Calculated properties

Compound  Symmetry  Functional  Result
CrNiPdPt  #119  r2SCAN  field gradient Vzz (Ni) 0.85 ×10²¹ V/m²
Fr2Au2S3  C2/c  r²SCAN+rVV10  field gradient Vzz (Au) -57.7 ×10²¹ V/m²; field gradient's asymmetry (Au) 0.10; quadrupole coupling size (Au) 764 MHz; highest NQR line (Au) 382 MHz
Sc3IrGe2  #62  r2SCAN  field gradient Vzz (Ir) 46.1 ×10²¹ V/m²; field gradient's asymmetry (Ir) 0.12; quadrupole coupling size (Ir) 910 MHz; highest NQR line (Ir) 456 MHz
AgAuI2Cl2  C2/c  r²SCAN+rVV10  field gradient Vzz (Au) -6.77 ×10²¹ V/m²; field gradient's asymmetry (Au) 0.16; quadrupole coupling size (Au) 89.5 MHz; highest NQR line (Au) 45.0 MHz
NdHg2  #191  r2SCAN  field gradient Vzz (Hg) 32.5 ×10²¹ V/m²; field gradient's asymmetry (Hg) 0.00; quadrupole coupling size (Hg) 304 MHz; highest NQR line (Hg) 152 MHz
MoRh4Pt4  #139  r2SCAN  field gradient Vzz (Rh) 0.24 ×10²¹ V/m²; field gradient's asymmetry (Rh) 0.94
Tl2HgPu3O12  P-1  r²SCAN+U  field gradient Vzz (Hg) -58.0 ×10²¹ V/m²; field gradient's asymmetry (Hg) 0.26; quadrupole coupling size (Hg) 542 MHz; highest NQR line (Hg) 274 MHz
CaLaAuSi3  Fmmm  r2SCAN  field gradient Vzz (Au) 31.3 ×10²¹ V/m²; field gradient's asymmetry (Au) 0.13; quadrupole coupling size (Au) 415 MHz; highest NQR line (Au) 208 MHz
Sr3Pd2Au2Ge4  Immm  r2SCAN  field gradient Vzz (Au) 2.26 ×10²¹ V/m²; field gradient's asymmetry (Au) 0.91
Eu4Os6O19  #197  r2SCAN  field gradient Vzz (Os) 19.6 ×10²¹ V/m²; field gradient's asymmetry (Os) 0.46; quadrupole coupling size (Os) 408 MHz; highest NQR line (Os) 211 MHz
Ag2Hg2US6  C2/m  r²SCAN+rVV10  field gradient Vzz (Hg) -55.0 ×10²¹ V/m²; field gradient's asymmetry (Hg) 0.15; quadrupole coupling size (Hg) 515 MHz; highest NQR line (Hg) 258 MHz
CeCrOSe2  #12  r2SCAN  field gradient Vzz (O) 3.09 ×10²¹ V/m²; field gradient's asymmetry (O) 0.10; quadrupole coupling size (O) 1.91 MHz; highest NQR line (O) 0.573 MHz